Simulation summary

With r2SCAN, we obtain for a nanosheet of Sn4Mg3CdO8 (remark: doubtful: it includes the strain energy of another functional's geometry) a ΔE_mix vs. isostructural 2D SnCdO2 and 2D SnMgO2 of 2.497 meV/atom.